Within HSE06 hybrid DFT, Mn replacing Ti in anatase titanium dioxide (most stable configuration of each charge state) (remark: an unsure charge correction; the supercell may bias an open shell's anisotropy; a doubtful electronic state; not checked against measurements) is found to have a defect level E(-1/-2) − E<sub>v</sub>, hydrostatic strain with ΔV/V₀ = +1.5% of 3.054 eV, a Fermi level above E<sub>V</sub> at which the stable charge state changes between -1 and -2, with +2% biaxial strain in the (001) plane of 3.075 eV and an ε(-1/-2) − E<sub>VBM</sub> under [100] uniaxial stress at +1% strain of 3.178 eV. Within HSE06 hybrid DFT, the vacancy-vacancy pair (V<sub>La</sub>–V<sub>O</sub>) in rhombohedral lanthanum aluminate (most stable configuration of each charge state) (remark: rough, as the host's stress is far from linear; the supercell may bias an open shell's anisotropy; depends on the cell's size; a charge isn't stable at this strain; not checked against measurements) is found to have a defect level E(+1/0) − E<sub>v</sub>, hydrostatic strain with ΔV/V₀ = +1.5% of 0.615 eV and a (+1/0) charge transition level above the VBM at -1% strain under uniaxial stress along [100], most favorable defect orientation of 0.468 eV. The C-C pair (C<sub>O</sub>–C<sub>O</sub>) in monoclinic zirconia in P2<sub>1</sub>/c (most stable configuration of each charge state) was studied in HSE06 hybrid DFT (remark: the supercell may bias an open shell's anisotropy; its two charges lie on unlike sites or axes; a charge isn't stable at this strain; not checked against measurements), where its defect level E(+1/0) − E<sub>v</sub>, hydrostatic strain with ΔV/V₀ = +1.5% equals 3.569 eV. Within HSE06 hybrid DFT, B on Ge's site next to interstitial F in diamond-cubic Ge in Fd-3m (in its lowest form at each charge) (remark: the pair may not be bound; a charge isn't stable at this strain) is found to have a defect level E(0/-2) − E<sub>v</sub>, hydrostatic strain with ΔV/V₀ = +1.5% of 0.717 eV, a (0/-2) transition level above the valence band maximum under +2% biaxial (001) in-plane strain, for the lowest-energy orientation of 0.563 eV and a (0/-2) charge transition level above the VBM at +1% strain under uniaxial stress along [110], most favorable defect orientation of 0.671 eV.